Simulation summary

Q: What does r2SCAN meta-GGA give for a rhombohedral SrPt3(0001) slab in R-3m?
A: The surface energy is 1.30 J/m².

Task: estimate the r²SCAN+rVV10 result for an orthorhombic K2PdTe2(110) slab in Immm.
Answer: surface energy 0.30 J/m²

Task: estimate the r²SCAN+rVV10 result for an orthorhombic LiPd2CuH2(021) slab in Cmmm.
Answer: surface energy 1.05 J/m²

Task: estimate the DFT (PBE) result for a tetragonal ZrHg(001) slab in P4/mmm.
Answer: surface energy 1.51 J/m²

Q: What does r2SCAN meta-GGA give for a tetragonal Ac2OsSiAs(001) slab in P4/nmm?
A: The surface energy is 0.45 J/m².

Q: What does DFT (PBE) give for a tetragonal Sr2NbMo3P4(001) slab in P42/mcm (another cut)?
A: The surface energy is 1.01 J/m².

Q: What does r²SCAN+rVV10 give for the (001) surface of TaReO6 in C2?
A: The surface energy is 0.94 J/m².

Task: estimate the r²SCAN+rVV10 result for a monoclinic InGaO3(100) slab.
Answer: surface energy 0.76 J/m²

Q: What does r2SCAN meta-GGA give for a PbMo6S8 Chevrel phase(11-20) slab?
A: The surface energy is 0.50 J/m².

Q: What does DFT (PBE) give for a tetragonal Ba3Ga2Al6(001) slab in I4/mmm?
A: The surface energy is 0.19 J/m².

Task: estimate the DFT (PBE) result for a cubic LiO(100) slab in Fm-3m.
Answer: surface energy 0.40 J/m²

Task: estimate the r²SCAN+rVV10 result for the (211) surface of Pd3US4 in Pm-3n (another cut).
Answer: surface energy 1.16 J/m²